Computed values

1. zinc-blende gallium(III) arsenide in F-43m, no. 216, As-site Se paired with Ga-site Mg, lowest-energy configuration for each charge state: DD-r2SCAN relaxation volume (charge 0) 8.8 Å³, slope of the formation energy with tensile biaxial strain in the (001) plane (charge 0) -47 meV/%, slope of the formation energy with tensile strain under uniaxial stress along [110] (charge 0, minimum over orientations) -27 meV/%, slope of the formation energy with tensile strain under uniaxial stress along [110] (charge 0, maximum over orientations) -20 meV/%
2. dissociation of adsorbed Si$_{3}$H$_{8}$ into SiH$_{3}$SiH$_{2}$SiH$_{2}$* and H* on Si-terminated TaSi$_{2}$(10-12) bearing 3.9 N(CH$_{3}$)$_{2}$ per nm², in-plane cell area 1.53 nm²: r2SCAN+rVV10//rev-vdW-DF2 (remark: the same calculation in rev-vdW-DF2 missed its lab check on clean surfaces' barriers; the surface itself rearranges; the layer rearranges into a higher form than its reference, and a lower one may exist; any barrier to entering the layer is left out) energy of the transition state relative to the gas-phase reactant -0.18 eV
3. (101) surface of α-cristobalite SiO$_{2}$ with 4.9 Q³ silanols/nm², band of the rock of CH3 bonded to Al (mixed with the motion of the slab's own bonds; 3 modes per cell) at the reacting site after the step O-SiMe3* + AlMe3 → O-AlMe2* + SiMe4 (earlier: SiMe3(NMe2) binds at O-H and loses NMe2 as HNMe2), in-plane cell area of 1.6 nm²: PBEsol (remark: not checked against measurements; the product may have lower forms; less sure, as it couples to atoms that were held) infrared intensity (per cell, field normal to the surface) 8.6 km/mol
4. baddeleyite (zirconium oxide), Zr-site Sr paired with O-site Cl, lowest-energy configuration for each charge state: r2SCAN (remark: one charge would lose its carrier to a band; not checked against measurements) transition level above valence band (-1/-2) 4.24 eV, pressure coefficient of the transition level's height above the valence band (-1/-2) 21 meV/GPa, pressure coefficient of the transition level's depth below the conduction band (-1/-2) -20 meV/GPa
5. O vacancy holding one H in amorphous In-W oxide (In:W = 5:1), average over sites: HSE06 (relaxed in HSE06) + transition-state theory with r2SCAN prefactors (remark: a learned potential made the glass; not checked against measurements; in r2SCAN it would probably ionise first at some sites) log10 of the lowest-barrier hop's rate per second (charge +1, from H on metal to a hydroxyl, at 100 °C) -1.5, log10 of the lowest-barrier hop's rate per second (charge +1, from H on metal to a hydroxyl, at 250 °C) 2.6, log10 of the lowest-barrier hop's rate per second (charge +1, from H on metal to a hydroxyl, at 400 °C) 5.0
6. cubic ordered Mg$_{0.25}$Zn$_{0.75}$Se in P-43m, no. 215, Mg-site Ti, atomically ordered alloy: r2SCAN distance from the Ti atom to its nearest neighbour, Se (charge +2) 2.44 Å, displacement of the Ti atom from the lattice site (charge +2) 0.01 Å, distance from the Ti atom to its nearest neighbour, Se (charge +1) 2.52 Å, displacement of the Ti atom from the lattice site (charge +1) 0.00 Å, distance from the Ti atom to its nearest neighbour, Se (charge 0) 2.58 Å, displacement of the Ti atom from the lattice site (charge 0) 0.00 Å
7. bixbyite indium sesquioxide in Ia-3, no. 206, In-site Ir, In site with 6 O ligands, mean bond length 2.18 Å, net spin moment 2 μB when the charge is +2 and 1 μB when it is +1: HISS (remark: this method missed its lab check) transition level above valence band (+2/+1) 1.46 eV, transition level below conduction band (+2/+1) 2.09 eV
8. Al(CH$_{3}$)$_{3}$Cl* dissociation to Al(CH$_{3}$)$_{3}$* + Cl* on the (110) face of Al-terminated D0₂₃ (ZrAl3-type) ZrAl$_{3}$: optB88-vdW//rev-vdW-DF2 (remark: the same calculation in rev-vdW-DF2 missed its lab check) activation barrier from the adsorbed reactant 0.53 eV
9. cubic SrTiO$_{3}$:H (Pm-3m) with H_O on 1.23% of O sites, 6.2×10²⁰ cm⁻³, non-SOC calculation, ordered array of neutral impurities, host at its undoped r2SCAN lattice constants: TASK on r2SCAN geometries (remark: the same calculation in HSE06 missed its lab check) computed change in the band gap (undoped host with as many electrons in jellium) 0.059 eV, optical effective mass (undoped host with as many electrons in jellium) 0.746 m_e, unscreened plasma energy (undoped host with as many electrons in jellium) 1.07 eV
10. Lu-doped polar orthorhombic ZrO$_{2}$ (Pca2₁) with Lu on 6.25% of cation sites and charge-compensating vacancies on 1.56% of O sites, (001) film, -2% biaxial strain, one Zr$_{30}$Lu$_{2}$O$_{63}$ SQS, lowest-barrier unconstrained switching path found, 32 f.u.: HSE06 on r2SCAN+rVV10 geometries computed band gap (at the transition state) 5.35 eV
11. interstitial F in non-crystalline In-Zn oxide of metal ratio In:Zn = 1:2, site where it relaxes to a fluoride ion in the -1 charge state, F coordinated to two In (2.21, 2.23 Å) and one Zn (2.33 Å), Fermi level at the CBM, referenced to ½F$_{2}$: HSE06 (relaxed in HSE06) (remark: a learned potential made the glass; not checked against measurements; one site in one model) formation energy (charge -1) -2.97 eV
12. the reaction CH2* → CH* + H* on Ir(100): rev-vdW-DF2 C-H distance in the transition state (breaking bond) 1.45 Å, magnitude of the transition state's imaginary frequency (rigid slab) 574 cm-1, net Bader charge on the adsorbate in the transition state -0.34 e, zero-point correction to the forward barrier -0.17 eV